tetragonal Zn2Rh2Ba(100) surface (I4/mmm), t_film = 4.5 Å / r²SCAN (remark: doubtful) / density of states within about 0.2 eV of the Fermi level: 0.786 states/eV per atom
GaPSe3Te (P1), Si substituting for Ga, 1 in 6 / PET-OMAD-S (machine-learned potential) / substitution energy: 0.73 eV
AgGa3Al (P63mc), neutral Ga vacancy (next to 3 Ag and 9 Ga), 40-atom cell / r²SCAN / mean outward shift of the defect site's first shell of neighbours: -0.047 Å / largest shift of a host atom: 0.100 Å
monoclinic AgRbO2(100) surface (C2/c), t_film = 16.3 Å / HISS (remark: doubtful: it includes the strain energy of another functional's geometry) / surface energy: 0.48 J/m²
tetragonal Cu2AgSbSe4 (I-42m), neutral Sb-on-Se antisite, simulation box of 32 atoms / GGA-PBEsol / density of states within about 0.4 eV of the Fermi level: 0.359 states/eV per atom
Hf4GeC2Bi (P-6m2), (11-20) surface, 8.3 Å film / AM05 / work function: 3.46 eV
K2NaTiOF5 (I4mm), neutral K vacancy, 30-atom cell / GGA-PBEsol / mean outward shift of the defect site's first shell of neighbours: 0.060 Å / largest shift of a host atom: 0.124 Å
tetragonal GaPt7Ca2P3 (I-4m2), neutral Pt vacancy (site 1 of 4), simulation box of 26 atoms / r²SCAN / density of states within about 0.4 eV of the Fermi level: 0.326 states/eV per atom
rhombohedral Mo6V(10-11) surface (R-3m), t_film = 11.2 Å / r²SCAN / mean distance to the nearest neighbour: 2.581 Å / distance between the film's outermost nuclei: 10.20 Å / shortest distance between two atoms: 2.438 Å
orthorhombic SnAl3V12 (Pmmm), neutral vanadium vacancy (site 1 of 5), simulation box of 32 atoms / r²SCAN / largest shift of a host atom: 0.156 Å
tetragonal Zn3SSe2(100) surface (I-4m2), t_film = 5.9 Å / GGA-PBEsol / electron affinity: 3.73 eV
rhombohedral ZnRh2Ba(11-20) surface (R-3m), t_film = 6.6 Å / r2SCAN+SOC / work function: 3.32 eV
hexagonal KSe (P-62m), neutral native K interstitial, simulation box of 36 atoms / HSE (remark: doubtful) / net spin moment of the cell: 1 μB
monoclinic NbTaLa2O8 (P2), Lu incorporated on the La sublattice (site 1 of 2), 1 out of 4 / r²SCAN / substitution energy: 0.41 eV
GdVO4 (I41/amd) / r²SCAN / largest spin moment on one atom: 6.751 μB
monoclinic Cd2PbSeTe2(010) surface (Cm), t_film = 11.3 Å / DFT-LDA / electron affinity: 3.88 eV